First-principles data

1. Li adatom on free-standing monolayer 2H-MoSe2: dielectric-dependent range-separated hybrid r²SCAN (remark: such values missed their lab check) (0/+1) charge transition level above the VBM 1.71 eV, (0/+1) charge transition level below the CBM 0.73 eV, ε(+1/0) vs. vacuum -4.28 eV
2. adatom of Sn on free-standing puckered monolayer SnS: r²SCAN+rVV10 (remark: an unsure charge correction; such values missed their lab check) (-2/-1) charge transition level above the VBM 1.75 eV, (-2/-1) charge transition level below the CBM 0.12 eV, ε(-1/-2) vs. vacuum -3.21 eV
3. interstitial Al in a bond-switching model of normal-density amorphous SiO2, ensemble mean over amorphous models, lowest-energy site in each: HSE06 on r²SCAN geometries (remark: not checked against measurements; the glass is a bond-switching model) (+1/+3) charge transition level above the VBM 2.55 eV, (0/+1) charge transition level above the VBM 4.79 eV
4. rhombohedral Sb2Te3 (R-3m), Cr on Sb's site: HSE06 (remark: an unsure finite-size correction; spin-orbit coupling matters here, and is left out; less sure for a partly filled d or f shell; this method missed its lab check) (-1/0) charge transition level above the VBM 0.13 eV, (-1/0) charge transition level below the CBM 0.31 eV
5. Cr on W's site beside an adatom of H in free-standing monolayer 2H-WSe2: r²SCAN+rVV10 + spin-orbit coupling (remark: the same atoms are lower as another defect; such values missed their lab check) (0/+1) charge transition level above the VBM -0.38 eV, (0/+1) charge transition level below the CBM 1.79 eV, ε(+1/0) vs. vacuum -5.47 eV, (-1/0) charge transition level above the VBM 1.12 eV, (-1/0) charge transition level below the CBM 0.29 eV, ε(0/-1) vs. vacuum -3.97 eV
6. sinoite (disilicon dinitride oxide), Co_i: DD-RSH-CAM (remark: a lower state may be missing; less sure for a partly filled d or f shell; a charge may not be stable; the carriers may be the host's own; the host's gap may be too wide; this method missed its lab check) (+2/+3) charge transition level above the VBM 0.22 eV, (+2/+3) charge transition level below the CBM 7.89 eV, (-3/-2) charge transition level above the VBM 7.73 eV, (-3/-2) charge transition level below the CBM 0.37 eV
7. rutile (titanium(IV) oxide), H_O: r²SCAN with HSE06 band edges + a polaron self-interaction correction (remark: the host's gap is unsure; this method missed its lab check) (0/+1) charge transition level above the VBM 3.20 eV, (0/+1) charge transition level below the CBM 0.18 eV; vs expt.: TiO2 (phase not stated): defect level below the conduction band = 20 meV, or 0.02 eV (for H, shallow donor)
8. zinc-blende SiGe (F-43m, No. 216), Ta_Si, ordered alloy, total magnetic moment 1 μB for q = 0 and 2 μB for q = -1: DD-r²SCAN (-1/0) charge transition level above the VBM 0.57 eV, (-1/0) charge transition level below the CBM 0.53 eV